Q: What does r²SCAN+rVV10 give for a Zn-on-Co substitution (next to 11 Co and 1 Si) in Co8Si (space group No. 139) (sublattice concentration 1/24)?
A: The DOS within ~0.4 eV of EF is 0.751 states/eV per atom, the near-EF spin polarization is -60.80 %, the M_tot per cell is 39.46 Bohr magnetons and the largest local spin magnetic moment μ_spin is 1.848 Bohr magnetons.